Compound  Space group  System  Functional  Remark  Result
As2BeSr2  Cmc21, No. 36  -  r2SCAN  -  unit-cell parameter a 4.112 Å; cell parameter along the b axis 17.40 Å; lattice parameter c 7.456 Å; ρ_calc 4.159 g/cm³; average distance from each atom to its closest neighbor 2.603 Å; average distance from Sr to its 8 nearest neighbors 3.219 Å
SrBi2O6  P-31m  +3% biaxial strain in the (10-10) plane  HSE06  without LO-TO splitting  highest phonon wavenumber at q = 0 (without LO–TO splitting) 586 cm⁻¹